Simulation summary

| Compound | System | Method | Remark | Result |
|---|---|---|---|---|
| Ga–Sb oxidation by Br2(aq) in GaSb modeled as the Ga(OH)2(H2O)-SbH2 cluster | 3 extra explicit H2O, [etchant] = 1 M, multistep oxidation pathway | ωB97M-V/C-PCM//B3LYP-D4 | this method missed its lab check; in ωB97M-V/SMD it lies below a neighboring minimum, so is no barrier from that side; includes the metal's uptake of water; the metal may hold too few waters | Gibbs energy ΔG of the Ga–Sb bond-breaking transition state TS3 at 25 °C referenced to infinitely separated reactants -190.3 kJ/mol |
| Ti–O bond rupture upon HF2⁻ attack on the Ti-silicate model compound TiF3-OSi(OH)3 in aqueous media | 3 additional explicit waters, etchant concentration 1 mol/L, via initial coordination of the entering group to the metal | ωB97M-V/SMD//B3LYP-D4 | this method missed its lab check; in ωB97M-V/SMD it lies below a neighboring minimum, so is no barrier from that side; includes the metal's uptake of water; the metal may hold too few waters; forms with a further bridge, which can be much lower, were left out | Gibbs free energy of TS3 (H transfer) relative to the separated reactants at 25 °C -89.1 kJ/mol |
| the aqueous cleavage of the Si-N bond of Si(NH2)3-NH2 (a cluster model of silicon nitride) by H3PO4 | 4 further explicit waters, etchant at 1 mol/L, associative path | ωB97M-V/C-PCM//B3LYP-D4 | this method missed its lab check; in ωB97M-V/SMD it lies below a neighboring minimum, so is no barrier from that side | Gibbs free energy of TS3 (H transfer) relative to the separated reactants at 25 °C -48.4 kJ/mol |
| the aqueous cleavage of the Si-O bond of Si(OH)3-OH by H2PO4⁻ | 3 further explicit waters, etchant at 1 mol/L, associative path | ωB97M-V/SMD//B3LYP-D4 | this method missed its lab check | Gibbs energy ΔG of the Si–O bond-breaking transition state TS3 at 25 °C referenced to infinitely separated reactants 52.0 kJ/mol |
| the aqueous cleavage of the Sc-N bond of ScCl2(H2O)-NHSc(OH)2(H2O) (a cluster model of ScN) by HF2⁻ | 3 further explicit waters, etchant at 1 mol/L, a path on which the metal first binds the new group | LC-ωPBE-D3(BJ)/SMD//B3LYP-D4 | this method missed its lab check; no saddle was found, so a constrained structure stands in for it; includes the metal's uptake of water; the metal may hold too few waters; forms with a further bridge, which can be much lower, were left out | ΔG(isolated reactants → TS3) at 25 °C with Sc-N bond breaking and H transfer in TS3 -97.7 kJ/mol |
| etch reaction of SiH2(OH)-SiH3 with NH4⁺/F⁻ (silicon cluster model, Si-Si bond breaking, aqueous) | associative mechanism, 3 additional explicit waters, preformed etchant complex at 1 mol/L | ωB97M-V/C-PCM//B3LYP-D4 | this method missed its lab check; in ωB97M-V/SMD it lies below a neighboring minimum, so is no barrier from that side | Gibbs free energy of TS3 (H transfer) relative to the separated reactants at 25 °C 37.5 kJ/mol |
| the aqueous cleavage of the Si-Si bond of SiF3-SiF3 (a cluster model of silicon) by OH⁻ | 3 further explicit waters, etchant at 1 mol/L, associative path | r2SCAN-D4/SMD//B3LYP-D4 | this method missed its lab check; the vibrations don't confirm a saddle | G_rel of the 3rd TS (Si-O bond-forming step, T = 25 °C, zero at separated reactants) -63.6 kJ/mol |
| B-O bond cleavage in the borosilicate glass cluster model B(OH)F-OSi(OH)3 by HF together with HCl in aqueous solution | associative mechanism, 3 additional explicit waters, preformed etchant complex at 1 mol/L | ωB97M-V/SMD//B3LYP-D4 | this method missed its lab check; no saddle was found, so a constrained structure stands in for it | ΔG(isolated reactants → TS3) at 25 °C with B-O bond breaking and H transfer in TS3 17.4 kJ/mol |
| cleavage of the B–N bond between B(NH2)2 and NHB(NH2)2 by HF and H3O⁺ (aq), cluster model of BN | associative mechanism, 3 additional explicit waters, preformed etchant complex at 1 mol/L | ωB97M-V/SMD//B3LYP-D4 | this method missed its lab check; in ωB97M-V/SMD it lies below a neighboring minimum, so is no barrier from that side | Gibbs free energy of TS3 (H transfer) relative to the separated reactants at 25 °C -57.2 kJ/mol; ΔG(TS4) vs. separated reactants (H transfer, 25 °C) -60.1 kJ/mol |
| WO2(OH)-OWO2OH + HF2⁻ + NH4⁺ reaction (aqueous, W-O cleavage, WO3 cluster model) | 3 extra explicit H2O, [preassociated etchant] = 1 M, via initial coordination of the entering group to the metal | r2SCAN-D4/SMD//B3LYP-D4 | this method missed its lab check; the vibrations don't confirm a saddle; includes the metal's uptake of water; the metal may hold too few waters; forms with a further bridge, which can be much lower, were left out | Gibbs energy ΔG of the W–O bond-breaking transition state TS3 at 25 °C referenced to infinitely separated reactants -56.7 kJ/mol |
| water-induced splitting of the Si–N linkage of SiF3-NHSiH3 (a molecular model of silicon nitride) in aqueous media | 1 extra explicit H2O, pure water with no added etchant, stepwise via adduct | ωB97M-V/SMD//B3LYP-D4 | this method missed its lab check; no saddle was found, so a constrained structure stands in for it | Gibbs energy ΔG of the Si–N bond-breaking transition state TS3 at 25 °C referenced to infinitely separated reactants -6.4 kJ/mol |
| the aqueous cleavage of the Si-Si bond of Si(OH)3-Si(SiH3)3 (a cluster model of silicon) by HF | 3 further explicit waters, etchant at 1 mol/L, associative path | r2SCAN-D4/SMD//B3LYP-D4 | this method missed its lab check; in ωB97M-V/SMD it lies below a neighboring minimum, so is no barrier from that side | Gibbs free energy of TS3 (H transfer) relative to the separated reactants at 25 °C 15.4 kJ/mol |
| the aqueous cleavage of the Sn-O bond of Sn(OH)3-OGa(OH)2(H2O) (a cluster model of an oxide of In, Ga, Zn or Sn, such as IGZO or ITO) by oxalic acid | 3 further explicit waters, etchant at 1 mol/L, a path on which the metal first binds the new group | r2SCAN-D4/SMD//B3LYP-D4 | this method missed its lab check; no saddle was found, so a constrained structure stands in for it; includes the metal's uptake of water; the metal may hold too few waters; forms with a further bridge, which can be much lower, were left out | Gibbs energy ΔG of the Sn–O bond-breaking transition state TS3 at 25 °C referenced to infinitely separated reactants -88.6 kJ/mol |
| Ge–Si bond oxidation in GeH2F-SiH3 (SiGe model cluster) by aqueous HO2⁻ | 3 extra explicit H2O, [etchant] = 1 M, multistep oxidation pathway | ωB97M-V/SMD//B3LYP-D4 | this method missed its lab check; no saddle was found, so a constrained structure stands in for it | Gibbs energy ΔG of the Ge–Si bond-breaking transition state TS3 at 25 °C referenced to infinitely separated reactants -5.6 kJ/mol |